Task: estimate the PBEsol result for SiO2: α-quartz with 1 C and 3 N added, and 2 O removed, structure e432fb.
Answer: energy from the start -0.07 eV

Q: What does PBEsol give for Si: the Si(001) surface with 2 Ge and 3 H added, structure fbc635?
A: The energy from the start is -0.28 eV.

Task: estimate the DFT (r2SCAN) result for Al2O3: the α-Al2O3(0001) surface with 1 Cl, 1 F and 2 H added, and 1 O removed, structure 90b3b6.
Answer: energy from the start -1.41 eV

Task: estimate the PBEsol result for In2O3: In2O3 with 1 F and 2 H added, structure 0c3bb5.
Answer: energy from the start -0.01 eV

Task: estimate the PBEsol result for HfO2: monoclinic HfO2 with 1 Al added, and 1 Hf and 2 O removed, in charge state +1, structure 6f14eb.
Answer: energy from the start -0.24 eV

Q: What does PBEsol give for MgO: MgO with 1 B and 1 N added, and 2 Mg and 1 O removed, in charge state −2, structure 5040e5?
A: The energy from the start is 0.55 eV.

Task: estimate the PBEsol result for ZrO2: monoclinic ZrO2 with 1 C and 1 Y added, and 1 Zr removed, in charge state −1, structure 7fa2c2.
Answer: energy from the start -0.20 eV

Task: estimate the PBEsol result for SiC: 4H-SiC with 3 C removed, structure 9da753.
Answer: energy from the start 0.13 eV

Task: estimate the PBEsol result for GaN: the GaN(10−10) surface with 1 Mg and 1 O added, structure 1b112e.
Answer: energy from the start 0.33 eV

Task: estimate the PBEsol result for AlN: AlN with 1 C, 1 Si and 2 H added, and 1 Al and 1 N removed, structure cc6be1.
Answer: energy from the start -1.03 eV

Q: What does DFT (r2SCAN) give for Cu: the Cu(111) surface with 1 Cl, 2 O and 1 H added, structure a87f84?
A: The energy from the start is -0.89 eV.

Task: estimate the PBEsol result for BN: monolayer hexagonal BN with 1 C and 1 O added, and 3 B removed, structure 5bc916.
Answer: energy from the start -1.15 eV

Q: What does PBEsol give for MoS2: monolayer MoS2 with 3 O and 1 Si added, structure 586f2e?
A: The energy from the start is -0.29 eV.

Q: What does DFT (r2SCAN) give for Ru: the Ru(0001) surface with 1 B and 2 C added, structure 90a29c?
A: The energy from the start is -0.53 eV.

Task: estimate the PBEsol result for Ge: germanium with 2 O added and 1 Ge removed, in charge state −2, structure bb4e51.
Answer: energy from the start -0.26 eV

Q: What does PBEsol give for GaAs: GaAs with 2 N and 1 H added, and 2 As and 1 Ga removed, in charge state −2, structure 34a7e1?
A: The energy from the start is 0.13 eV.

Q: What does PBEsol give for InAs: the InAs(110) surface with 1 O and 1 Si added, structure 349c97?
A: The energy from the start is 1.30 eV.